triclinic Ge₃Se₂O₄ [No. 1]
functional: AM05
remark: doubtful: it includes the strain energy of another functional's geometry
GeO₂–GeSe₂ mixing energy (P3121 endmembers as reference): 68.73 meV atom⁻¹